First-principles data

orthorhombic GeP₃ (space group Pmm2, no. 25)
functional: DFT-r2SCAN
plasma frequency: 6.55 eV
root mean square (RMS) electron velocity on the Fermi surface: 9.76 ×10⁵ m/s
bulk resistivity × electron mean free path: 12.9 ×10⁻¹⁶ Ω m²
minimum plasma frequency: 3.21 eV
ħω_p (max): 10.15 eV
ρ × λ (best axis): 6.40 ×10⁻¹⁶ Ω m²

orthorhombic Hf₂PdGa (space group Amm2, no. 38)
functional: DFT-r2SCAN
plasma frequency: 3.85 eV
root mean square (RMS) electron velocity on the Fermi surface: 3.60 ×10⁵ m/s
bulk resistivity × electron mean free path: 12.8 ×10⁻¹⁶ Ω m²
minimum plasma frequency: 2.91 eV
ħω_p (max): 4.47 eV
ρ × λ (best axis): 10.5 ×10⁻¹⁶ Ω m²

tetragonal Sr₂Al₇Ge (space group P4mm, no. 99)
functional: DFT-r2SCAN
plasma frequency: 4.58 eV
root mean square (RMS) electron velocity on the Fermi surface: 7.59 ×10⁵ m/s
bulk resistivity × electron mean free path: 19.4 ×10⁻¹⁶ Ω m²
minimum plasma frequency: 2.12 eV
ħω_p (max): 5.40 eV
ρ × λ (best axis): 14.4 ×10⁻¹⁶ Ω m²

Li4AlRhO6 (space group C2)
functional: DFT-r2SCAN
plasma frequency: 0.56 eV
root mean square (RMS) electron velocity on the Fermi surface: 0.87 ×10⁵ m/s
bulk resistivity × electron mean free path: 152 ×10⁻¹⁶ Ω m²
minimum plasma frequency: 0.45 eV
ħω_p (max): 0.64 eV
ρ × λ (best axis): 121 ×10⁻¹⁶ Ω m²

tetragonal Sc₂ZrAuN (space group P4/mmm, no. 123)
functional: DFT-r2SCAN
plasma frequency: 2.86 eV
root mean square (RMS) electron velocity on the Fermi surface: 2.89 ×10⁵ m/s
bulk resistivity × electron mean free path: 20.5 ×10⁻¹⁶ Ω m²
minimum plasma frequency: 2.79 eV
ħω_p (max): 3.01 eV
ρ × λ (best axis): 20.3 ×10⁻¹⁶ Ω m²

orthorhombic Y₂Pt₄Ga₅ (space group Fmmm, no. 69)
functional: DFT-r2SCAN
plasma frequency: 3.46 eV
root mean square (RMS) electron velocity on the Fermi surface: 5.75 ×10⁵ m/s
bulk resistivity × electron mean free path: 25.2 ×10⁻¹⁶ Ω m²
minimum plasma frequency: 2.95 eV
ħω_p (max): 3.95 eV
ρ × λ (best axis): 21.2 ×10⁻¹⁶ Ω m²

cubic Cr₆GaSi (space group Pm-3, no. 200)
functional: DFT-r2SCAN
plasma frequency: 2.67 eV
root mean square (RMS) electron velocity on the Fermi surface: 2.89 ×10⁵ m/s
bulk resistivity × electron mean free path: 20.6 ×10⁻¹⁶ Ω m²

Ba2Mg4In3Sn (space group P-4m2)
functional: DFT-r2SCAN
plasma frequency: 4.08 eV
root mean square (RMS) electron velocity on the Fermi surface: 6.18 ×10⁵ m/s
bulk resistivity × electron mean free path: 19.4 ×10⁻¹⁶ Ω m²
minimum plasma frequency: 2.77 eV
ħω_p (max): 4.59 eV
ρ × λ (best axis): 15.5 ×10⁻¹⁶ Ω m²

hexagonal Mg₅ZnGa₂ (space group P6₃/mmc, no. 194)
functional: DFT-r2SCAN
plasma frequency: 4.72 eV
root mean square (RMS) electron velocity on the Fermi surface: 7.90 ×10⁵ m/s
bulk resistivity × electron mean free path: 18.2 ×10⁻¹⁶ Ω m²
minimum plasma frequency: 3.90 eV
ħω_p (max): 5.07 eV
ρ × λ (best axis): 15.4 ×10⁻¹⁶ Ω m²

tetragonal La₂MgPt₃Al₄ (space group P-4m2, no. 115)
functional: DFT-r2SCAN
plasma frequency: 3.99 eV
root mean square (RMS) electron velocity on the Fermi surface: 4.39 ×10⁵ m/s
bulk resistivity × electron mean free path: 14.7 ×10⁻¹⁶ Ω m²
minimum plasma frequency: 2.21 eV
ħω_p (max): 4.63 eV
ρ × λ (best axis): 11.0 ×10⁻¹⁶ Ω m²

tetragonal Ca₂TiPt₄Ge₃ (space group P-4m2, no. 115)
functional: DFT-r2SCAN
plasma frequency: 2.96 eV
root mean square (RMS) electron velocity on the Fermi surface: 3.49 ×10⁵ m/s
bulk resistivity × electron mean free path: 21.0 ×10⁻¹⁶ Ω m²
minimum plasma frequency: 2.77 eV
ħω_p (max): 3.06 eV
ρ × λ (best axis): 19.7 ×10⁻¹⁶ Ω m²

orthorhombic Ag₃Ga (space group Pmmn, no. 59)
functional: DFT-r2SCAN
plasma frequency: 7.57 eV
root mean square (RMS) electron velocity on the Fermi surface: 11.3 ×10⁵ m/s
bulk resistivity × electron mean free path: 10.1 ×10⁻¹⁶ Ω m²
minimum plasma frequency: 7.16 eV
ħω_p (max): 8.25 eV
ρ × λ (best axis): 8.77 ×10⁻¹⁶ Ω m²

rhombohedral Pt₂AgSi₄ (space group R-3m, no. 166)
functional: DFT-r2SCAN
plasma frequency: 5.28 eV
root mean square (RMS) electron velocity on the Fermi surface: 8.01 ×10⁵ m/s
bulk resistivity × electron mean free path: 15.1 ×10⁻¹⁶ Ω m²
minimum plasma frequency: 3.09 eV
ħω_p (max): 6.08 eV
ρ × λ (best axis): 11.6 ×10⁻¹⁶ Ω m²

tetragonal Hf₂RhCu (space group P4/mmm, no. 123)
functional: DFT-r2SCAN
plasma frequency: 4.99 eV
root mean square (RMS) electron velocity on the Fermi surface: 4.59 ×10⁵ m/s
bulk resistivity × electron mean free path: 9.77 ×10⁻¹⁶ Ω m²
minimum plasma frequency: 4.53 eV
ħω_p (max): 5.79 eV
ρ × λ (best axis): 7.38 ×10⁻¹⁶ Ω m²

tetragonal TiCuSn₂ (space group P4/nmm, no. 129)
functional: DFT-r2SCAN
plasma frequency: 3.78 eV
root mean square (RMS) electron velocity on the Fermi surface: 3.88 ×10⁵ m/s
bulk resistivity × electron mean free path: 14.3 ×10⁻¹⁶ Ω m²
minimum plasma frequency: 3.10 eV
ħω_p (max): 4.08 eV
ρ × λ (best axis): 12.7 ×10⁻¹⁶ Ω m²

tetragonal Ba₂Pd₃ZnGe₄ (space group P-4m2, no. 115)
functional: DFT-r2SCAN
plasma frequency: 4.41 eV
root mean square (RMS) electron velocity on the Fermi surface: 5.62 ×10⁵ m/s
bulk resistivity × electron mean free path: 14.9 ×10⁻¹⁶ Ω m²
minimum plasma frequency: 2.98 eV
ħω_p (max): 4.97 eV
ρ × λ (best axis): 11.8 ×10⁻¹⁶ Ω m²

tetragonal Hf₃Ir₂Zn (space group P4/mmm, no. 123)
functional: DFT-r2SCAN
plasma frequency: 4.86 eV
root mean square (RMS) electron velocity on the Fermi surface: 5.30 ×10⁵ m/s
bulk resistivity × electron mean free path: 11.6 ×10⁻¹⁶ Ω m²
minimum plasma frequency: 3.04 eV
ħω_p (max): 5.55 eV
ρ × λ (best axis): 9.09 ×10⁻¹⁶ Ω m²

AgTi4S8 (space group R-3m)
functional: DFT-r2SCAN
plasma frequency: 1.99 eV
root mean square (RMS) electron velocity on the Fermi surface: 2.54 ×10⁵ m/s
bulk resistivity × electron mean free path: 32.7 ×10⁻¹⁶ Ω m²
minimum plasma frequency: 0.48 eV
ħω_p (max): 2.42 eV
ρ × λ (best axis): 22.4 ×10⁻¹⁶ Ω m²

orthorhombic Y₄AuInO (space group Cmcm, no. 63)
functional: DFT-r2SCAN
plasma frequency: 1.27 eV
root mean square (RMS) electron velocity on the Fermi surface: 2.36 ×10⁵ m/s
bulk resistivity × electron mean free path: 81.6 ×10⁻¹⁶ Ω m²
minimum plasma frequency: 1.05 eV
ħω_p (max): 1.40 eV
ρ × λ (best axis): 71.5 ×10⁻¹⁶ Ω m²

trigonal Sr₃ScTi₂O₉ (space group P-3m1, no. 164)
functional: DFT-r2SCAN
plasma frequency: 1.69 eV
root mean square (RMS) electron velocity on the Fermi surface: 2.26 ×10⁵ m/s
bulk resistivity × electron mean free path: 41.7 ×10⁻¹⁶ Ω m²
minimum plasma frequency: 1.58 eV
ħω_p (max): 1.73 eV
ρ × λ (best axis): 39.8 ×10⁻¹⁶ Ω m²

orthorhombic CrCo₆Al₅ (space group Cmmm, no. 65)
functional: DFT-r2SCAN
plasma frequency: 2.79 eV
root mean square (RMS) electron velocity on the Fermi surface: 2.55 ×10⁵ m/s
bulk resistivity × electron mean free path: 18.5 ×10⁻¹⁶ Ω m²
minimum plasma frequency: 2.07 eV
ħω_p (max): 3.37 eV
ρ × λ (best axis): 13.5 ×10⁻¹⁶ Ω m²

tetragonal Au₂AgIn (space group I-4m2, no. 119)
functional: DFT-r2SCAN
plasma frequency: 7.75 eV
root mean square (RMS) electron velocity on the Fermi surface: 12.4 ×10⁵ m/s
bulk resistivity × electron mean free path: 10.4 ×10⁻¹⁶ Ω m²
minimum plasma frequency: 7.18 eV
ħω_p (max): 8.03 eV
ρ × λ (best axis): 10.1 ×10⁻¹⁶ Ω m²

tetragonal Ca₂ScPt₇Si₃ (space group I-4m2, no. 119)
functional: DFT-r2SCAN
plasma frequency: 3.00 eV
root mean square (RMS) electron velocity on the Fermi surface: 5.06 ×10⁵ m/s
bulk resistivity × electron mean free path: 28.6 ×10⁻¹⁶ Ω m²
minimum plasma frequency: 1.56 eV
ħω_p (max): 3.51 eV
ρ × λ (best axis): 20.9 ×10⁻¹⁶ Ω m²

monoclinic ScAu₈Zn₂ (space group C2/m, no. 12)
functional: DFT-r2SCAN
plasma frequency: 4.72 eV
root mean square (RMS) electron velocity on the Fermi surface: 8.13 ×10⁵ m/s
bulk resistivity × electron mean free path: 18.9 ×10⁻¹⁶ Ω m²
minimum plasma frequency: 4.29 eV
ħω_p (max): 4.93 eV
ρ × λ (best axis): 17.5 ×10⁻¹⁶ Ω m²

orthorhombic Ni₂AlSi₃ (space group C222₁, no. 20)
functional: DFT-r2SCAN
plasma frequency: 4.78 eV
root mean square (RMS) electron velocity on the Fermi surface: 8.48 ×10⁵ m/s
bulk resistivity × electron mean free path: 19.1 ×10⁻¹⁶ Ω m²
minimum plasma frequency: 3.31 eV
ħω_p (max): 5.50 eV
ρ × λ (best axis): 15.1 ×10⁻¹⁶ Ω m²

monoclinic Ag₂ScSn₃Te₆ (space group C2/m, no. 12)
functional: r2SCAN+rVV10
plasma frequency: 2.39 eV
root mean square (RMS) electron velocity on the Fermi surface: 4.93 ×10⁵ m/s
bulk resistivity × electron mean free path: 47.6 ×10⁻¹⁶ Ω m²
minimum plasma frequency: 2.32 eV
ħω_p (max): 2.42 eV
ρ × λ (best axis): 43.7 ×10⁻¹⁶ Ω m²

tetragonal BaNiAuP (space group P4/nmm, no. 129)
functional: DFT-r2SCAN
plasma frequency: 4.50 eV
root mean square (RMS) electron velocity on the Fermi surface: 5.28 ×10⁵ m/s
bulk resistivity × electron mean free path: 14.4 ×10⁻¹⁶ Ω m²
minimum plasma frequency: 1.55 eV
ħω_p (max): 5.40 eV
ρ × λ (best axis): 10.3 ×10⁻¹⁶ Ω m²

orthorhombic Ca₆PdPt₂ (space group Immm, no. 71)
functional: DFT-r2SCAN
plasma frequency: 2.71 eV
root mean square (RMS) electron velocity on the Fermi surface: 5.62 ×10⁵ m/s
bulk resistivity × electron mean free path: 38.5 ×10⁻¹⁶ Ω m²
minimum plasma frequency: 2.65 eV
ħω_p (max): 2.76 eV
ρ × λ (best axis): 37.7 ×10⁻¹⁶ Ω m²

orthorhombic Y₆Ir₂Sn (space group Immm, no. 71)
functional: DFT-r2SCAN
plasma frequency: 1.67 eV
root mean square (RMS) electron velocity on the Fermi surface: 2.33 ×10⁵ m/s
bulk resistivity × electron mean free path: 45.7 ×10⁻¹⁶ Ω m²
minimum plasma frequency: 1.38 eV
ħω_p (max): 1.81 eV
ρ × λ (best axis): 36.3 ×10⁻¹⁶ Ω m²

tetragonal Ti₅WSn₂ (space group I4/mmm, no. 139)
functional: DFT-r2SCAN
plasma frequency: 3.06 eV
root mean square (RMS) electron velocity on the Fermi surface: 2.77 ×10⁵ m/s
bulk resistivity × electron mean free path: 15.8 ×10⁻¹⁶ Ω m²
minimum plasma frequency: 3.05 eV
ħω_p (max): 3.06 eV
ρ × λ (best axis): 14.0 ×10⁻¹⁶ Ω m²

tetragonal Sc₁₂ZnAl₃ (space group P4/mmm, no. 123)
functional: DFT-r2SCAN
plasma frequency: 2.27 eV
root mean square (RMS) electron velocity on the Fermi surface: 2.25 ×10⁵ m/s
bulk resistivity × electron mean free path: 25.3 ×10⁻¹⁶ Ω m²
minimum plasma frequency: 2.08 eV
ħω_p (max): 2.36 eV
ρ × λ (best axis): 23.0 ×10⁻¹⁶ Ω m²

Ca2Pd6SiP (space group Pmmn)
functional: DFT-r2SCAN
plasma frequency: 3.07 eV
root mean square (RMS) electron velocity on the Fermi surface: 4.30 ×10⁵ m/s
bulk resistivity × electron mean free path: 23.6 ×10⁻¹⁶ Ω m²
minimum plasma frequency: 2.62 eV
ħω_p (max): 3.60 eV
ρ × λ (best axis): 17.9 ×10⁻¹⁶ Ω m²